Computed values

| Formula | Symmetry | Case | Functional | Remark | Result |
|---|---|---|---|---|---|
| AlOs | Pm-3m | freestanding 0.78-nm-thick (111)-oriented thin film, 9 atomic planes, both outermost planes Al, [1-21] transport at 300 K | DFT (r2SCAN) | not checked against measurements | ballistic-limit G/W 7.78 G₀/nm; ballistic conductance per unit cross-sectional area 0.774 ×10¹⁵ S/m²; area-normalized ballistic conductance relative to bulk 0.567; conductivity ratio σ/σ_bulk assuming equal, constant relaxation times 0.266 |
| MoP | P-6m2 | freestanding 0.84-nm-thick (10-10)-oriented thin film, asymmetric slab of 6 atomic layers, ordered O adlayer of 9.7 atoms/nm² on the P-terminated top surface, T = 300 K, transport along [1-210] | PBEsol + non-self-consistent spin-orbit coupling on rescaled r2SCAN geometries | not checked against measurements | ballistic-limit G/W 5.84 G₀/nm; ballistic conductance per unit cross-sectional area 0.542 ×10¹⁵ S/m²; area-normalized ballistic conductance relative to bulk 0.864; conductivity ratio σ/σ_bulk assuming equal, constant relaxation times 0.581; ballistic conductance normalised by that of the bare film for the same transport direction 0.740 |
| Al2Sc | Fd-3m | free-standing 0.5 nm thick (100) film, 5 atomic layers, both faces Al-terminated, 300 K, current along the less conductive in-plane <110> axis | DFT (r2SCAN) | not checked against measurements | ballistic-limit G/W 2.72 G₀/nm; ballistic conductance per unit cross-sectional area 0.418 ×10¹⁵ S/m²; area-normalized ballistic conductance relative to bulk 0.769; conductivity ratio σ/σ_bulk assuming equal, constant relaxation times 0.891 |
| AlPt | P213 | freestanding 0.73-nm-thick (100)-oriented thin film, ordered adsorption of 4.2 N atoms per nm² on the upper surface of a film 6 atomic layers thick, both surfaces ending in Al/Pt and cut 0.92 Å above the next Al/Pt layer, current flow at 300 K along the in-plane <100> direction that conducts less | RPBE on rescaled r2SCAN geometries | not checked against measurements | ballistic conductance per unit width at E − EF = -0.2 eV 2.78 G₀/nm; ballistic conductance per unit width at E − EF = -0.1 eV 2.52 G₀/nm; ballistic conductance per unit width at E − EF = +0.1 eV 3.36 G₀/nm; ballistic conductance per unit width at E − EF = +0.2 eV 2.88 G₀/nm |
| Ni | Fm-3m | freestanding 1.21-nm-thick (100)-oriented thin film, 7 atomic layers thick, [011] transport direction, T = 300 K | DFT-PBEsol | not checked against measurements | ballistic-limit G/W 25.5 G₀/nm; ballistic conductance per unit cross-sectional area 1.63 ×10¹⁵ S/m²; area-normalized ballistic conductance relative to bulk 0.857; conductivity ratio σ/σ_bulk assuming equal, constant relaxation times 0.828; relative contribution of the majority spin channel to the total ballistic conductance 33 % |
| CTa | Fm-3m | freestanding 1.12-nm-thick (100)-oriented thin film, 5 atomic layers thick, [001] transport direction, T = 300 K | DFT (r2SCAN) | not checked against measurements | ballistic-limit G/W 13.8 G₀/nm; ballistic conductance per unit cross-sectional area 0.959 ×10¹⁵ S/m²; area-normalized ballistic conductance relative to bulk 1.02; conductivity ratio σ/σ_bulk assuming equal, constant relaxation times 0.841 |
| Pt2Si | I4/mmm | free-standing 0.2 nm thick (112) film, 1 atomic layer, 300 K, current along [1-10] | RPBE on rescaled r2SCAN geometries | not checked against measurements | ballistic-limit G/W 3.00 G₀/nm; ballistic conductance per unit cross-sectional area 1.13 ×10¹⁵ S/m²; area-normalized ballistic conductance relative to bulk 2.12; conductivity ratio σ/σ_bulk assuming equal, constant relaxation times 2.24 |
| IrSi | Pnma | freestanding 1.25-nm-thick (101)-oriented thin film, 18-atomic-layer slab, both surfaces Ir-terminated, unrelaxed spacing of 0.21 Å to the subsurface Si layer, T = 300 K, transport along [010] | PBEsol + non-self-consistent spin-orbit coupling on rescaled r2SCAN geometries | not checked against measurements; functionals differ widely on its moments | ballistic conductance per unit width at E − EF = -0.2 eV 6.56 G₀/nm; ballistic conductance per unit width at E − EF = -0.1 eV 8.16 G₀/nm; ballistic conductance per unit width at E − EF = +0.1 eV 10.5 G₀/nm; ballistic conductance per unit width at E − EF = +0.2 eV 9.49 G₀/nm |
| Al3Zr | I4/mmm | freestanding 0.42-nm-thick (110)-oriented thin film, 3-atomic-layer D023 slab, both terminations Al, 300 K, in-plane current along [1-10] | PBEsol on rescaled r2SCAN geometries | not checked against measurements; partly reconstructed from the ideal cut; very sensitive to the Fermi level | ballistic conductance per unit width at E − EF = -0.2 eV 4.06 G₀/nm; ballistic conductance per unit width at E − EF = -0.1 eV 3.47 G₀/nm; ballistic conductance per unit width at E − EF = +0.1 eV 2.63 G₀/nm; ballistic conductance per unit width at E − EF = +0.2 eV 2.81 G₀/nm |
| RuSi | Pm-3m | freestanding 2.27-nm-thick (110)-oriented thin film, 11 atomic layers thick, [1-10] transport direction, T = 300 K | DFT (r2SCAN) | not checked against measurements | ballistic-limit G/W 12.9 G₀/nm; ballistic conductance per unit cross-sectional area 0.442 ×10¹⁵ S/m²; area-normalized ballistic conductance relative to bulk 1.03; conductivity ratio σ/σ_bulk assuming equal, constant relaxation times 0.799 |
| Al2Pt | Fm-3m | freestanding 0.49-nm-thick (100)-oriented thin film, 3 atomic planes, both outermost planes Al, [011] transport at 300 K | RPBE on rescaled r2SCAN geometries | not checked against measurements | ballistic conductance per unit width at E − EF = -0.2 eV 4.90 G₀/nm; ballistic conductance per unit width at E − EF = -0.1 eV 4.91 G₀/nm; ballistic conductance per unit width at E − EF = +0.1 eV 4.72 G₀/nm; ballistic conductance per unit width at E − EF = +0.2 eV 4.60 G₀/nm |
| NiSi | Pnma | free-standing 3 nm thick (010) film, 18 atomic layers, with 3.5 N atoms/nm² adsorbed in an ordered layer on the top face, 300 K, current along [100] | PBEsol on rescaled r2SCAN geometries | not checked against measurements | ballistic conductance per unit width at E − EF = -0.2 eV 18.8 G₀/nm; ballistic conductance per unit width at E − EF = -0.1 eV 19.0 G₀/nm; ballistic conductance per unit width at E − EF = +0.1 eV 21.5 G₀/nm; ballistic conductance per unit width at E − EF = +0.2 eV 22.5 G₀/nm |
| NbAs | I41md | free-standing 4.12 nm thick (001) film, 28 atomic layers, unlike faces with the top one Nb-terminated, 300 K, current along the more conductive in-plane <100> axis | RPBE on rescaled r2SCAN geometries | not checked against measurements | ballistic conductance per unit width at E − EF = -0.2 eV 15.0 G₀/nm; ballistic conductance per unit width at E − EF = -0.1 eV 11.6 G₀/nm; ballistic conductance per unit width at E − EF = +0.1 eV 7.22 G₀/nm; ballistic conductance per unit width at E − EF = +0.2 eV 8.98 G₀/nm |
| NTa | Fm-3m | freestanding 1.32-nm-thick (100)-oriented thin film, 6 atomic layers thick, [001] transport direction, T = 300 K | DFT (r2SCAN) | not checked against measurements | ballistic conductance per unit width at E − EF = -0.2 eV 16.2 G₀/nm; ballistic conductance per unit width at E − EF = -0.1 eV 16.4 G₀/nm; ballistic conductance per unit width at E − EF = +0.1 eV 16.5 G₀/nm; ballistic conductance per unit width at E − EF = +0.2 eV 16.6 G₀/nm |
| NTi | Fm-3m | freestanding 1.06-nm-thick (100)-oriented thin film, thickness: 5 atomic layers, top-side adsorbate: ordered Cl at 5.6 atoms/nm², temperature: 300 K, transport direction: [001] | DFT (r2SCAN) | not checked against measurements | ballistic-limit G/W 13.8 G₀/nm; ballistic conductance per unit cross-sectional area 1.01 ×10¹⁵ S/m²; area-normalized ballistic conductance relative to bulk 0.900; conductivity ratio σ/σ_bulk assuming equal, constant relaxation times 0.788; ballistic conductance normalised by that of the bare film for the same transport direction 0.859 |
| Al3Hf | I4/mmm | free-standing 3.05 nm thick (112) film, D022 structure, 13 atomic layers, 300 K, current along [11-1] | PBEsol + non-self-consistent spin-orbit coupling on rescaled r2SCAN geometries | not checked against measurements | ballistic conductance per unit width at E − EF = -0.2 eV 14.6 G₀/nm; ballistic conductance per unit width at E − EF = -0.1 eV 13.8 G₀/nm; ballistic conductance per unit width at E − EF = +0.1 eV 12.5 G₀/nm; ballistic conductance per unit width at E − EF = +0.2 eV 11.6 G₀/nm |